{"compound": "surface reaction RhF₆(ads) + Al(ads) → RhF₅(ads) + AlF(ads) on Rh(111)", "method": "RPBE//rev-vdW-DF2", "remark": "the barrier may be too low, as DFT didn't follow the whole path; a lower minimum lies just before the saddle", "activation barrier from the separately adsorbed reactants [eV]": 0.41}
{"compound": "reaction MoO(acac)2(OH)* + H* → MoO(acac)2* + H2O* on Mo(321)", "system": "acac: acetylacetonate", "method": "RPBE//rev-vdW-DF2", "remark": "a lower path, on which other bonds change too, may exist; only an estimate, as no saddle converged", "activation barrier from the separately adsorbed reactants [eV]": 2.46}
{"compound": "the reaction BF* + H* → HF* + B* on Ru(0001)", "method": "r²SCAN+rVV10//rev-vdW-DF2", "remark": "the same calculation in rev-vdW-DF2 missed its lab check", "activation barrier from the separately adsorbed reactants [eV]": 2.60}